Calculated properties

We ran MACE-MPA-0 (machine-learned potential) on cubic Br6Cd2CsRb (No. 225) (remark: doubtful: the cell and its end members may not have kept one structure) and found that its CsCdBr3–RbCdBr3 mixing energy (Pm-3m endmembers as reference) is 0.372 meV/atom.